Calculated properties

Compound & Symmetry & experiment & Theory & Remark & Enthalpy of formation [eV atom⁻¹] \\
\hline
Br2 Cs1 I4 In2 Y1 & No. 1 & - & optB86b-vdW & doubtful: it includes the strain energy of another functional's geometry & -1.4 \\
BaAg2MoS4 & I222 & - & r2SCAN & not the ground state & -0.9 \\
Ge2 Ni6 Si1 & No. 189 & - & PBEsol & - & -0.5 \\
Ag1 Au1 Cu2 & No. 123 & - & r2SCAN & - & 0.0 \\
Mg4Se3Te & R3m & - & WC & doubtful: it includes the strain energy of another functional's geometry & -1.1 \\
Hf1 Se2 Te2 Zr1 & No. 164 & - & r²SCAN+rVV10 & doubtful: it includes the strain energy of another functional's geometry & -1.3 \\
Bi1 La1 Na2 S2 Se2 & No. 10 & - & LDA & doubtful: it includes the strain energy of another functional's geometry & -1.3 \\
Ba2 O6 Ta1 Tl1 & No. 225 & - & r²SCAN+D3(BJ)-ATM & - & -2.7 \\
C1 N3 Nb1 W3 & No. 156 & - & r2SCAN & - & -0.4 \\
Al2 In3 N4 Sb1 & No. 160 & - & optB88-vdW & - & -0.5 \\
Cu1 P1 S1 & No. 62 & - & r2SCAN & - & -0.3 \\
Hg1 Mg1 Se2 & No. 31 & - & r2SCAN & - & -0.9 \\
Sr3Bi2Se4Te2 & R-3m & - & HSE06+D3(BJ) & - & -1.4 \\
Te5 Tl2 & No. 87 & - & PET-OMAD-S (machine-learned potential) & - & 0.0 \\
indium orthoniobate & No. 109 & - & PBEsol & - & -2.2 \\
In1 La1 S3 & No. 62 & - & r2SCAN & - & -1.7 \\
As1 Ba1 O8 P1 Zr1 & No. 8 & - & PBEsol & - & -2.6 \\
Cs1 F6 Hg1 Na1 & No. 149 & - & PBEsol & - & -1.8 \\
Be1 Cd1 Hg3 Te5 & No. 1 & - & r2SCAN & - & -0.3 \\
nickel monosilicide & No. 129 & NiSi (Pnma): formation enthalpy = -20.5 kcal/mol (298 K) & PET-OMat-S (machine-learned potential) & - & -0.5 \\
Al3 Ga1 N3 P1 & No. 8 & - & HSE06 & - & -0.8 \\
Sb1 Si1 Ti1 & No. 129 & - & LDA & doubtful: it includes the strain energy of another functional's geometry & -0.6 \\
Cl6 Mg1 Sr1 Tl2 & No. 148 & - & MACE-MPA-0 (machine-learned potential) & - & -1.8 \\
Bi1 La1 Li2 S2 Se2 & No. 10 & - & PBEsol & - & -1.2 \\
Al1 As5 Ga4 In1 P1 & No. 25 & - & PBEsol & - & -0.3 \\
As1 Hf1 Nb1 & No. 129 & - & HSE06 & doubtful: it includes the strain energy of another functional's geometry & -0.9 \\
MgRh2In & P4/mmm & - & r2SCAN & - & -0.6 \\
B3 Cr1 & No. 166 & - & r2SCAN & - & -0.2 \\
As2 Au2 Y1 & No. 164 & - & LAK & - & -0.5 \\
WMo6 & R-3m & - & HSE06 & - & 0.0 \\
S2 Se3 Te1 Zn6 & No. 1 & - & r2SCAN & - & -0.8 \\
BeHgZnTe3 & Imm2 & - & GAM & - & 0.0 \\